First-principles data

formula; symmetry; system; theory; remark; result
diamond(100)-(2×1), with one H on each dimer atom; -; etch step (*C)2(*CH)CH + HCl(g) → (*C)(*CH)CHCl + *CH (HCl breaking the C-C back bond), computational cell spanning 1.01 nm² in the surface plane; r2SCAN+rVV10; its k-points omit Γ, so the gap may be too wide; "highest occupied level of the slab relative to the vacuum level before reaction -4.66 eV; lowest unoccupied level of the slab relative to the vacuum level before reaction -0.30 eV"
amorphous indium-gallium oxide (1:2 In:Ga); -; "O atom (bonded to 3 In and 1 Ga; 2.48 Å from the defect) at an O vacancy holding two H (charge 0; as two H on metals; the missing O was bonded to 2 Ga; nearest metals Ga at 1.7 Å, Ga at 1.9 Å, Ga at 2.6 Å, In at 3.4 Å and In at 3.5 Å)"; r2SCAN; "such values missed their lab check; a learned potential made the glass; includes a lasting rearrangement of the glass"; "nuclear quadrupole coupling constant C_Q of ¹⁷O 3.66 MHz; quadrupolar asymmetry 0.32"
bare InAs(110); -; band of the symmetric Mo-O stretch of O bonded to In and Mo (one mode per cell) at the reacting site after the step MoO2Cl2 → MoO2Cl* + Cl*, 1.6 nm² cell; r2SCAN+rVV10; "not checked against measurements; the product may have lower forms"; infrared band strength per cell for out-of-plane polarisation 0.1 km/mol
fluorinated monoclinic HfO2(001), with 7.6 bridging F per nm², then modified (added HF: 0.9 per nm²); -; recoil ejection of H from the surface, H recoil perpendicular to and away from the surface, site 0.04 Å below the outermost atom, 1 H–O surface bond, cell area 1.06 nm², 0 K; r2SCAN; not checked against measurements; E_removal (neutral H to infinite separation, unrelaxed) 5.41 eV
bare Re(0001); -; ordered monolayer of the carboxylic acid C11H5F17O2 (R-COOH → RCOO* + ½ H2, R = 1H,1H,2H,2H-perfluorodecyl), 3.81 molecules per nm², 1 per cell; rev-vdW-DF2; not checked against measurements; "reaction energy per molecule relative to the uncoated surface and gas-phase molecules (negative = favorable) -1.99 eV; areal reaction energy ΔE/A (uncoated surface and gas as reference, ΔE < 0 favorable) -7.6 eV/nm²; work function Φ of the uncoated substrate 5.28 eV"
Cu3Sn; #59; brittle cleavage parallel to the (010) crystallographic plane, D0a structure, axes b < c < a, cleaved between planes 2.14 Å apart, mixed Cu/Sn termination on both surfaces; r2SCAN; -; "unrelaxed E_sep (opening δ = 0.15 Å) 0.083 J/m^2; unrelaxed E_sep (opening δ = 0.3 Å) 0.275 J/m^2; unrelaxed E_sep (opening δ = 0.45 Å) 0.516 J/m^2; unrelaxed E_sep (opening δ = 0.53 Å) 0.652 J/m^2; unrelaxed E_sep (opening δ = 0.6 Å) 0.771 J/m^2; unrelaxed E_sep (opening δ = 0.8 Å) 1.093 J/m^2"
initially unpassivated In0.5Ga0.5As(110) with chlorine adsorbed to an areal density of 4.1 atoms/nm²; -; reaction Cl(g) → Cl(surface), simulation cell with a 1.46 nm² cross-section parallel to the surface; r2SCAN+rVV10; "this method missed its lab check on metals; a rebuilt layer, which a real surface needn't reach; the alloy is an ordered stand-in"; cumulative average reaction energy up to this coverage, starting from zero -3.22 eV
N2O(ads) on CH2CHCHCH2-precovered Mo(110) with a CH2CHCHCH2 areal density of 1.8 × 10^14 cm⁻²; -; 1.12 nm² of surface per periodic cell; rev-vdW-DF2; "this method missed its lab check on clean surfaces; the layer rearranges into a higher form than its reference, and a lower one may exist; an adsorbed state may be short-lived; it may split as it lands; the layer has a lower arrangement that the search missed"; ΔE_ads (negative for stable adsorption) -2.87 eV
TiN(111) capped by a complete NH layer occupying the next N layer's sites; -; "reaction N-TiCl3* + NH2 → N-TiCl2(NH2)* + Cl (ligand's substitution by a radical; following N-H* + TiCl4 → N-TiCl3* + HCl; the grafted Ti is bonded to one N and two NH of the surface), cell cross-section 0.93 nm² parallel to the surface"; r2SCAN+rVV10; -; new Ti-N bond length in the product 1.92 Å
F-covered Ge(001)-2×1; -; "reaction H2(g) + F* → H* + HF(g) (exchange with a surface group; the two bonds swap partners) at a surface Ge atom, 2.56 nm² cell"; r2SCAN+rVV10; not checked against measurements; "Ea from the adsorbed state 1.52 eV; transition-state energy relative to the separated reactants 1.41 eV; barrier for the back reaction of the adsorbed products 1.81 eV; overall barrier height, largest energy difference between any state and a later, higher one, counting desorption 1.52 eV"
ordered Hf0.5Zr0.5O2; #7; Mn(Hf) defect, polar orthorhombic phase, Hf and Zr in alternate (001) planes, charge 0, spin 3/2, about C1 symmetry, nucleus: O with 1 Mn at 1.90 Å, 1 Hf at 2.07 Å and 1 Zr at 2.21 Å, 1.9 Å from the atom with the most spin; r2SCAN on HSE06 geometries; in a test radical the isotropic part was over 25% off the all-electron value; "isotropic ¹⁷O hyperfine constant A_iso -0.36 MHz; anisotropic ¹⁷O hyperfine coupling constant b (A∥ = a + 2b) 3.51 MHz"
a single Mn adatom on Cu(110); -; -; transition-state theory on PBEsol with r2SCAN+rVV10's prefactor; the same calculation in r2SCAN+rVV10 missed its lab check on barriers; "single-path hopping rate in the second most favourable direction at 25 °C 4.2e-09 s⁻¹; single-path hopping rate in the second most favourable direction at 100 °C 6.8e-05 s⁻¹; single-path hopping rate in the second most favourable direction at 250 °C 4.3 s⁻¹; single-path hopping rate in the second most favourable direction at 400 °C 2000 s⁻¹"
β-Si3N4(0001) (NH2: 6.0/nm², NH: 6.0/nm²); -; "reaction Ga-N-H* + AlMe3 → Ga-N-AlMe2* + CH4 (next cycle's ligand exchange; following N-H* + GaMe3 → N-GaMe2* + CH4 and then N-GaMe2* + NH3 → N-GaMe(NH2)* + CH4 and then N-GaMe(NH2)* + NH3 → N-Ga(NH2)2* + CH4; the grafted Ga is bonded to one N and one NH2 of the surface), calculated in a cell of 1.50 square nanometers"; RPBE//r2SCAN+rVV10; not checked against measurements; "adsorption energy E_ads of the reactant (negative = exothermic) -0.88 eV; net energy change from isolated reactants to isolated products -0.88 eV; overall reaction energy at the most favourable site found (isolated reactants → isolated products) -1.54 eV; relative energy of the adsorbed product state before desorption (separated reactants = 0) -0.81 eV; energy required to desorb the gaseous product -0.07 eV"
gaseous Zr(OMe)3(NHMe2); -; name: (dimethylamine)trimethoxozirconium; ωB97M-V//ωB97X-D3(BJ); not checked against measurements; IP_ad 4.14 eV
amorphous indium-zinc oxide (1:1 In:Zn); -; In atom (bonded to 5 O at 2.07 to 2.42 Å), quenched, defect-free, sample ID 7; HSE06 on r2SCAN geometries; "such values missed their lab check, which had only other elements; a learned potential made the glass"; ¹¹⁵In quadrupole coupling C_Q (eQV_zz/h) -192 MHz
Ge–Ge bond cleavage by water in the Ge cluster model Ge(OH)2F-GeH3 in the aqueous phase; -; associative reaction in pure water with 3 more waters included explicitly; ωB97M-V/C-PCM//B3LYP-D4; "this method missed its lab check; a structure keeps a stray imaginary mode"; Gibbs free energy of the product complex relative to the separated reactants at 25 °C 29.4 kJ mol⁻¹
bare Si0.5Ge0.5(100), with buckled dimers (p(2×2)); -; "surface Ge atom (bonded to Si and 2 Ge, and to Hf of the adsorbate; 0.2 Å below the adsorbate-free surface's top heavy atom) beside intact adsorbed HfCp(NMe2)3, coverage 0.82 per nm²"; PBEsol ΔSCF on r2SCAN+rVV10 geometries; "its lab check passed, but had no case like this; one random arrangement of the alloy; partly dissociated, with a bond stretched by over 18%; a 3p hole stands in for the 3d one; at best metastable, as a reacted form is lower"; "Ge 3d5/2 BE (vs. E_vac of the adsorbate-free surface, one-point calibration to experiment) 33.56 eV; Ge 3d5/2 relative binding energy (substrate line set to zero) -0.36 eV"
diamond cubic Si; Fd-3m; Ga on Si's site next to In on Si's site, net spin 0 μB at charge 0 and 1 μB at charge -1; HSE06; such barriers missed their lab check, and real ones can be far lower; "electron capture barrier from Marcus theory (initial charge state 0) 0.07 eV; ΔEb for h⁺ capture (Marcus), initial charge state -1 0.22 eV"
Ru(hfac)2(CO)2 adsorbed on Ru(0001) precovered with 12.6 Si per nm²; -; 1.59 nm² cell, hfac: hexafluoroacetylacetonate; rev-vdW-DF2; "an adsorbed state may be short-lived; the layer has a lower arrangement that the search missed; the search may have missed a lower arrangement of the layer"; "net QTAIM charge on the adsorbate -2.30 e; work function shift upon adsorption 0.71 eV; highest-frequency harmonic mode of the adsorbate 3147 cm-1"
amorphous In-Ga-Zn oxide (In:Ga:Zn = 1:2:1); -; "O atom (bonded to 2 Ga and 1 Zn; 3.78 Å from the defect) at interstitial H (charge -1; as a hydroxyl; nearest metals Zn at 2.3 Å, Ga at 2.6 Å, In at 2.7 Å, In at 2.7 Å and In at 2.8 Å)"; LAK on r2SCAN geometries; "such values missed their lab check; a learned potential made the glass; metals trap two of the electrons, and in HSE06 such forms are almost never as stable as charge +1; includes a lasting rearrangement of the glass"; nuclear quadrupole coupling constant C_Q of ¹⁷O 5.79 MHz
cleavage of AlClI* into AlCl* + I* on a D0₂₃ ZrAl3(110) slab terminated by Al; -; -; r2SCAN+rVV10//rev-vdW-DF2; the same calculation in rev-vdW-DF2 missed its lab check; forward barrier Ea,fwd, referenced to the adsorbed reactant 0.12 eV
rock-salt PbSe; #225; K(Pb) defect; HSE06 + a hydrogenic model with r2SCAN's band mass; "spin-orbit coupling matters here, and is left out; this method missed its lab check"; "acceptor ionization energy (-1/0) 0.00 eV; E_CBM - E(-1/0) 0.72 eV"
Si3Ge:B (P-4m2, [B] = 3.8×10²⁰ cm⁻³, 1.04% of Si sites); -; ordered alloy, periodic charge-neutral dopants, site bordering 4 Si, lattice of the undoped alloy from r2SCAN, site point group -42m, no spin-orbit coupling; LAK on r2SCAN geometries; "the same calculation in HSE06 missed its lab check; another form is close in energy, and other methods may prefer it"; "conductivity effective mass of the undoped host with the same number of holes in the rigid-band model 0.340 mₑ; unscreened plasma energy Ep for an equal density of holes in the frozen band structure of the undoped crystal 1.24 eV"
LaNiO3(001)/wz-GaN(0001)/LaNiO3(001) heterostructure in short circuit with NiO2 electrode termination at both interfaces; -; 8 cation planes thick, cubic perovskite LaNiO3 strained to fit the film, single domain, planes counted from the interface that the polarization points away from; r2SCAN+rVV10; "not checked against measurements; an electrode reconstructed; an interface reacted"; "layer-projected DOS at the Fermi energy, cation layer 7 0.0032 per eV per cation; layer-projected DOS at the Fermi energy, cation layer 8 0.0077 per eV per cation"
cubic In2O3; -; N(i) defect, spin-polarized, total moment 1 μB at charge state +2 and 2 μB at charge state +1; HSE06; "from an extrapolated curve; such values missed their lab check"; "Franck–Condon relaxation energy in charge state +2 after a vertical transition from charge state +1 2.72 eV; Franck–Condon relaxation energy in charge state +1 after a vertical transition from charge state +2 3.13 eV"
zinc-blende InP; F-43m; P on In's site, charge 0, C3v symmetry; HSE06 at r2SCAN's lattice; -; interatomic distance d_P–P from the defect P, averaged over 3 adjacent P atoms (single-k-point calculation, 64-site supercell) 2.258 Å
Si dangling bond back-bonded to one Ge, one O and one Si near the interface of HfO2/SiO2 on Si0.5Ge0.5(001) pseudomorphically strained to Si; -; 0.4 Å into the Si0.5Ge0.5 from interface 4, the lower (001) face of Si0.5Ge0.5 against SiO2, total charge 0, reaction: among the atoms of Si• + HF, a step that breaks Hf-F and forms Si-F; RPBE; "one path at one site in one model; the reactants have a lower arrangement; the products have a lower arrangement; not checked against measurements"; energy change of the reaction (products minus reactants) 0.73 eV
hydroxylated α-cristobalite SiO2(101) (single silanols, 4.9 OH/nm²); -; "band of the Hf-O stretch of OH bonded to Hf (mixed with the bend of OH bonded to Hf; one mode per cell) at the reacting site after the step Hf-O-H* + SiMe3(NMe2) → Hf-O-SiMe3* + HNMe2 (earlier: HfCl4 binds at O-H and loses Cl as HCl, then H2O replaces the grafted group's Cl with OH, releasing HCl (three times)), cell covering 1.6 square nanometres"; rev-vdW-DF2; "such values missed their lab check in r2SCAN+rVV10; another conformer than in r2SCAN+rVV10; the product may have lower forms"; harmonic normal-mode frequency 607 cm-1
gas-phase reaction [Ag(Me-amd)]2 → 2 Ag(Me-amd); -; Me-amd: N,N'-dimethylacetamidinato; a collision-limit estimate on PBE0-D3(BJ); not checked against measurements; upper bound on log10(k∞/s⁻¹) at 400 °C -1.7
gas-phase silylation TaH3Cp2 + SiH4 → TaH3(SiH3)Cp + CpH; -; -; PW6B95-D3(BJ)//ωB97X-D3(BJ); "not checked against measurements; the saddle lies below the separated products"; ΔH‡(298 K) relative to separated reactants on the singlet surface 191.3 kJ mol⁻¹
rutile SnO2; #136; Ga(Sn)–F(O) complex, charge +1, spin 1/2, about Cs symmetry, nucleus: F with 2 Sn at 2.14 to 2.15 Å and 1 Ga at 2.36 Å, part of the defect, 3.17 Å from the atom with the most spin; PBEsol on HSE06 geometries; in a test radical the isotropic part was over 25% off the all-electron value; "isotropic ¹⁹F hyperfine coupling constant -4.45 MHz; ¹⁹F dipolar hyperfine coupling T (A∥ = A_iso + 2T) -0.26 MHz"
clean Rh(111) single-crystal surface; -; ordered monolayer of the phosphonic acid C4H11O3P (R-PO(OH)2 → RPO3H* + ½ H2, R = butyl); r2SCAN+rVV10 on rev-vdW-DF2 geometries; "not checked against measurements; a small difference, which magnifies errors"; "reaction energy ΔEr per molecule inserted into the monolayer (from 3.22 to 4.02 molecules/nm², negative if downhill) -2.0 eV; reaction energy ΔEr per molecule inserted into the monolayer (from 4.02 to 4.60 molecules/nm², negative if downhill) -1.7 eV"